DFT results

Task: estimate the r2SCAN+rVV10 result for bilayer Pb3As2Te6 (remark: this method failed a lab check: work of separation).
Answer: W_sep 0.375 J m⁻²

Q: What does r2SCAN+rVV10 give for the ML phosphorene/Pb(111) interface?
A: The unrelaxed separation energy per unit area is 0.488 J m⁻², the height of the monolayer above the substrate surface is 3.249 Å, the WF of the contact is 3.878 eV and the change in E_vac after adding the 2D layer is 0.515 eV.

Q: What does r2SCAN+rVV10 with HSE06 band edges give for a BP(110)/DyNiSb(110) heterostructure (remark: 4f levels left out)?
A: The valence band offset ΔEv (positive if lower in DyNiSb) is -0.28 eV and the conduction band offset ΔEc (positive if lower in DyNiSb) is 1.24 eV.

Q: What does r2SCAN+rVV10 give for the TiTe₂(0001)/KLaS₂(0001) interface (remark: this method failed a lab check: work of separation)?
A: The ideal work of separation is 0.24 J m⁻².

Task: estimate the r2SCAN meta-GGA result for an a-SiO₂/largely crystalline HfO₂ stack with a dipole layer of 50% Ag/50% V oxide (remark: a learned potential made the glass).
Answer: Vth change -0.588 V, change in thickness on adding the layer 2.763 Å and formation energy per cation from the crystalline oxide -0.265 eV

Q: What does r2SCAN+rVV10 give for the Cu₃TaSe₄(110)/ZnGa₂O₄(110) interface?
A: The ideal work of separation is 1.16 J m⁻², the minimum interfacial distance is 2.06 Å and the interfacial dipole is -0.21 eV.

Task: estimate the r2SCAN+rVV10 with HSE06 band edges result for a Na₃OCl(100)/CdTe(110) heterostructure.
Answer: valence band offset ΔEv (positive if lower in CdTe) -1.25 eV and conduction band offset ΔEc (positive if lower in CdTe) 1.12 eV

Task: estimate the r2SCAN+rVV10 result for the Co₂FeSi(110)/Fe₃Si(110) interface.
Answer: ideal work of separation 5.23 J m⁻², minimum interfacial distance 2.38 Å and contact potential difference V_CPD 0.12 eV

Q: What does r2SCAN with HSE06 band edges give for the AuGa/GaN(0001) metal-semiconductor junction (remark: this method failed its lab check)?
A: The Ec − EF at the interface is 1.14 eV and the EF − Ev at the interface is 2.01 eV.

Task: estimate the dielectric-dependent PBE0 result for a-Si₀.₉Ga₀.₁O₁.₄₂N₀.₃₅ in contact with Si (remark: a learned potential made the glass; this method failed its lab check).
Answer: theoretical Eg,ins 7.387 eV

Task: estimate the r2SCAN+rVV10 with HSE06 band edges result for a GaP(110)/HfO₂(010) (Pbca) heterostructure.
Answer: valence band offset ΔEv (positive if lower in HfO₂) 3.49 eV and conduction band offset ΔEc (positive if lower in HfO₂) -0.31 eV

Q: What does r2SCAN+rVV10 give for Ag(111) on WB(110) (α-MoB structure)?
A: The ideal work of separation is 2.15 J m⁻², the adhesion work (no more than twice the surface energy of the metal) is 2.15 J m⁻², the contact angle θ is 42 ° and the interfacial spacing d is 2.05 Å.

Q: What does r2SCAN meta-GGA give for the Sr/N-terminated diamond(110) metal-semiconductor junction?
A: The energy per unit interface area is 4.18 J m⁻².

Q: What does r2SCAN+rVV10 give for V-terminated 211 MAX-structured V₂AlC(0001) with a Sr(001) overlayer?
A: The ideal work of separation is 1.87 J m⁻², the adhesion work (no more than twice the surface energy of the metal) is 0.84 J m⁻², the contact angle θ is 0 ° and the interfacial spacing d is 2.86 Å.

Task: estimate the r2SCAN+rVV10 result for Fm-3m NiSi2(111) on Fm-3m CeO2(111).
Answer: minimum interfacial distance 1.67 Å and interfacial dipole 0.24 eV

Task: estimate the r2SCAN+rVV10 result for the V₂AlC(0001)/Ga₄GeO₈(20-1) interface (remark: this method failed a lab check: work of separation).
Answer: ideal work of separation 2.74 J m⁻²

Task: estimate the r2SCAN with HSE06 band edges result for HfSi2 on AlP(110) (remark: this method failed a lab check: a barrier's change between two contacts on one III–V crystal; this method failed a lab check: a barrier's change between two nitrides or other such compounds on Si or Ge).
Answer: Ec − EF at the interface 0.58 eV and EF − Ev at the interface 1.68 eV

Task: estimate the r2SCAN+rVV10 result for the Hf₅Al₃N(10-10)/ZrOS(110) interface.
Answer: minimum interfacial distance 2.10 Å and interfacial dipole 0.78 eV

Task: estimate the r2SCAN+rVV10 with HSE06 band edges result for a LaGaO₃(001)/SiC(110) (F-43m) heterostructure.
Answer: valence band offset ΔEv (positive if lower in SiC) -2.35 eV and conduction band offset ΔEc (positive if lower in SiC) 0.93 eV

Task: estimate the r2SCAN+rVV10 result for the Ti₃InN(110)/LaSb₅O₁₂(10-14) interface.
Answer: minimum interfacial distance 1.80 Å

Task: estimate the a dielectric-dependent hybrid with spin–orbit coupling result for the β-(AlₓGa₁₋ₓ)₂O₃ (x = 0.25)–β-(AlₓGa₁₋ₓ)₂O₃ (x = 0.625) heterointerface, strained to β-Al₀.₅Ga₁.₅O₃ (001) (remark: this method failed a lab check: barrier for holes).
Answer: valence band offset ΔEv (positive if lower in β-Al₁.₂₅Ga₀.₇₅O₃) 0.185 eV

Q: What does r2SCAN+rVV10 with HSE06 band edges give for a SrF₂(110)/SnO₂(100) heterostructure?
A: The valence band offset ΔEv (positive if lower in SnO₂) is -1.77 eV and the conduction band offset ΔEc (positive if lower in SnO₂) is 4.45 eV.

Q: What does r2SCAN meta-GGA give for the Nb₆C₅/AlGaN₂(0001) metal-semiconductor junction?
A: The energy per unit interface area is -0.06 J m⁻².

Q: What does r2SCAN+rVV10 give for the LaSb(100)/MgWO₄(11-1) interface (remark: this method failed a lab check: work of separation)?
A: The ideal work of separation is 0.72 J m⁻².